First-principles data

Task: estimate the DFT-r2SCAN result for MgNaO4V (space group Cmcm).
Answer: ΔE_f -2.66 eV atom⁻¹

Task: estimate the DFT-r2SCAN result for ClO3TiY (space group P4/nmm).
Answer: ΔE_f -3.20 eV atom⁻¹

Task: estimate the r²SCAN+rVV10 result for O3SnTl2 (space group Pnma).
Answer: ΔE_f -1.24 eV atom⁻¹

Task: estimate the r²SCAN+rVV10 result for Rb2NiBr6 (space group I4/mmm).
Answer: ΔE_f -1.08 eV atom⁻¹

Q: What does r²SCAN+rVV10 give for HgMnS2 (space group P-4m2)?
A: The ΔE_f is -0.64 eV atom⁻¹.

Q: What does optB86b-vdW give for BeLi4N2 (space group Immm)?
A: The ΔE_f is -0.64 eV atom⁻¹.

Task: estimate the DFT-HSE06 result for CuOTl (space group P2_1/m).
Answer: ΔE_f -0.48 eV atom⁻¹

Task: estimate the r²SCAN+rVV10 result for NaAlSiO4 (space group P21).
Answer: ΔE_f -2.96 eV atom⁻¹
As measured, NaAlSiO4 (nepheline, P63) has a formation enthalpy of -497 kcal/mol (298 K).

Task: estimate the DFT-r2SCAN result for Na2CoS2 (space group Ibam).
Answer: ΔE_f -0.98 eV atom⁻¹

Task: estimate the DFT-r2SCAN result for GaGe3Si6 (space group I-4m2).
Answer: ΔE_f 0.04 eV atom⁻¹

Q: What does r²SCAN+D4 give for AgNO3·H2O (space group P1)?
A: The ΔE_f is -0.58 eV atom⁻¹.

Task: estimate the DFT-r2SCAN result for Hf2SbTi (space group I-4).
Answer: ΔE_f -0.42 eV atom⁻¹

Task: estimate the DFT-r2SCAN result for Br2Sr (space group Pca2_1).
Answer: ΔE_f -2.42 eV atom⁻¹
In experiments on Br2Sr (P4/n), the formation enthalpy is -716 kJ/mol (298 K).

Task: estimate the DFT-r2SCAN result for AsRh (space group Pnma).
Answer: ΔE_f -0.52 eV atom⁻¹

Task: estimate the r²SCAN+rVV10 result for Au2Br3ClZn (space group Ima2).
Answer: ΔE_f -0.52 eV atom⁻¹

Task: estimate the DFT-HSE06 result for AgGaSSe (space group I2_12_12_1).
Answer: ΔE_f -0.61 eV atom⁻¹

Q: What does DFT-r2SCAN give for Re2TiW (space group Fm-3m)?
A: The ΔE_f is -0.40 eV atom⁻¹.

Task: estimate the DFT-r2SCAN result for HfReBeB (space group Amm2).
Answer: ΔE_f -0.61 eV atom⁻¹

Q: What does r²SCAN+rVV10 give for Ba3Hg3Si2O8 (space group C2/m)?
A: The ΔE_f is -2.40 eV atom⁻¹.

Task: estimate the DFT-r2SCAN result for Ru3Si2Th (space group P6/mmm).
Answer: ΔE_f -0.77 eV atom⁻¹

Q: What does DFT-r2SCAN give for AuCu5S4 (space group P-4)?
A: The ΔE_f is -0.18 eV atom⁻¹.

Q: What does DFT-r2SCAN give for Ca4CdNi (space group F-43m)?
A: The ΔE_f is -0.12 eV atom⁻¹.

Q: What does DFT-r2SCAN give for La2O10Si3Zn (space group P-1)?
A: The ΔE_f is -3.09 eV atom⁻¹.

Q: What does r²SCAN+rVV10 give for Br6CsLiPd (space group F-43m)?
A: The ΔE_f is -0.90 eV atom⁻¹.

Q: What does DFT-r2SCAN give for Hf3Nb2Si3 (space group P6_3/mcm)?
A: The ΔE_f is -0.82 eV atom⁻¹.

Q: What does r²SCAN+rVV10 give for hexagonal PRuZr?
A: The ΔE_f is -1.22 eV atom⁻¹.

Task: estimate the DFT-r2SCAN result for Al3BC3 (space group P6_3/mmc).
Answer: ΔE_f -0.21 eV atom⁻¹

Task: estimate the r²SCAN+rVV10 result for Ag5Cl2PSe4 (space group Amm2).
Answer: ΔE_f -0.33 eV atom⁻¹

Q: What does DFT-r2SCAN give for BiIn (space group P4/nmm)?
A: The ΔE_f is -0.03 eV atom⁻¹.

Q: What does DFT-r2SCAN give for Bi2F4Te (space group R-3m)?
A: The ΔE_f is -1.92 eV atom⁻¹.

Q: What does DFT-HSE06 give for CaGa2N2 (space group P-6m2)?
A: The ΔE_f is -0.60 eV atom⁻¹.

Q: What does r²SCAN+rVV10 give for CsPZn (space group P4/nmm)?
A: The ΔE_f is -0.52 eV atom⁻¹.